Simulation summary

According to HSE06, neutral Ag(i) in Ag2HgSiSe2Te2 (space group C2, #5) (32-atom host supercell, chemical potentials taken from the elemental phases) (remark: doubtful: it includes the strain energy of another functional's geometry) has an E_f of 1.2 eV.
According to r2SCAN+SOC, neutral V(Au) (site 4 of 4) in Au8Cu3 (space group C2/m, #12) (copper-rich, 33 atoms/cell) (remark: doubtful: it includes the strain energy of another functional's geometry) has an E_f of 0.7 eV.
At the PBEsol level, neutral V(Pt) in PtSTe (space group P21/m, #11) (24-atom host supercell, chemical potentials taken from the elemental phases) shows an E_f of 2.1 eV.
At the r2SCAN+SOC level, a neutral Cu-on-Nb antisite in NbRu2Cu (space group P4/mmm) (32-atom cell, from the pure elements) shows an E_f of 2.4 eV.
At the PBEsol level, neutral Pt(Co) (next to 2 Co and 10 Pt) in Co3Pt13 (space group Amm2, #38) (cobalt-rich, 32 atoms/cell) shows an E_f of 0.3 eV.
According to MS-B86bl, neutral Cd(i) in Cd4OF6 (space group P42/nmc, #137) (44-atom host supercell, chemical potentials taken from the elemental phases) (remark: doubtful: it includes the strain energy of another functional's geometry) has an E_f of 2.8 eV.
According to LDA, neutral H(i) in ordered Hf0.5Zr0.5O2 (space group I41/a, #88) (24-atom host supercell, chemical potentials taken from the elemental phases) (remark: doubtful: it includes the strain energy of another functional's geometry) has an E_f of 2.3 eV.
At the HSE06+D3(BJ) level, neutral Te(i) in ordered GaTe0.125Se0.625S0.25 (space group Pm, #6) (32-atom host supercell, chemical potentials taken from the elemental phases) (remark: doubtful: it includes the strain energy of another functional's geometry) shows an E_f of 1.8 eV.
At the r2SCAN+rVV10 level, a neutral Y-on-Sc antisite (site 5 of 6) in YSc6GaN8 (space group Pmm2) (32-atom cell, from the pure elements) (remark: doubtful: the cells may differ in a second way, such as a distortion that only some of them made, so their differences needn't come from the stated change) shows an E_f of 1.1 eV.
At the r2SCAN level, a neutral P vacancy in Ga3NP2 (space group I-4m2) (30-atom cell, from the pure elements) shows an E_f of 2.6 eV.
At the MACE-MPA-0 (machine-learned potential) level, neutral Zn(Mg) (next to 2 Ba, 9 Mg and 1 Zn) in BaMg11Zn (space group P-1, #2) (26-atom host supercell, chemical potentials taken from the elemental phases) shows an E_f of -0.1 eV.
At the r2SCAN+rVV10 level, neutral V(Y) in YFeSi (space group P4/nmm, #129) (24-atom host supercell, chemical potentials taken from the elemental phases) (remark: doubtful: it includes the strain energy of another functional's geometry) shows an E_f of 3.6 eV.
At the r2SCAN level, neutral V(Ba) (next to 12 Ag and 6 Au) in Ba2Au5Ag5 (space group Pmmm, #47) (24-atom host supercell, chemical potentials taken from the elemental phases) shows an E_f of 3.0 eV.
According to HSE06+D3(BJ), neutral V(Ti) in TiAl2Cl8 (space group C2/c, #15) (44-atom host supercell, chemical potentials taken from the elemental phases) (remark: doubtful: it includes the strain energy of another functional's geometry) has an E_f of 2.9 eV.
At the PBEsol level, neutral V(P) in Zr4GaPN2 (space group P-6m2, #187) (32-atom host supercell, chemical potentials taken from the elemental phases) shows an E_f of 3.2 eV.
At the r2SCAN level, neutral S(Te) in MoVS3Te (space group P-6m2, #187) (36-atom host supercell, chemical potentials taken from the elemental phases) (remark: doubtful: it includes the strain energy of another functional's geometry) shows an E_f of -1.6 eV.